First-principles data

When orthorhombic Pd₂B₂O₅ (space group Pmma) is calculated with HSE, the computed least direct gap is 2.54 eV.
When monoclinic BaNi₃O₆ (space group C2/m) is calculated with HSE, the computed least direct gap is 2.11 eV.
We ran HSE on orthorhombic Bi₂Ti₂O₇ (space group Ima2) and found that its computed least direct gap is 3.97 eV. As measured, Bi2Ti2O7 (Fd-3m) has a band gap of 2.9 eV (powder).
When orthorhombic SrIn₂S₄ (space group Fddd) is calculated with HSE, the computed least direct gap is 3.26 eV, the density is 4.01 g/cm³ and the energy above competing phases is -54 meV/atom.
We ran HSEsol on cubic Ag₃Sn₂Si₃P₆ (space group I4̄3m) and found that its computed least direct gap is 0.43 eV, its computed band gap with spin-orbit coupling is 0.38 eV, its density is 5.05 g/cm³ and its energy above competing phases is -37 meV/atom.
When bixbyite In₂O₃ is calculated with HSE, the computed least direct gap is 2.63 eV, the density is 7.07 g/cm³ and the energy above competing phases is -533 meV/atom. In the lab, it shows a band gap of 2.8 eV (cubic, direct) and a density of 7.17 g/cm³ (cubic bixbyite, 298 K).
We ran r²SCAN on BeSiO3 (space group R-3c) and found that its computed least direct gap is 7.05 eV.
We ran HSE on orthorhombic AlSiCN (space group Pmn2₁) and found that its computed least direct gap is 4.78 eV, its density is 3.25 g/cm³ and its energy above competing phases is 49 meV/atom.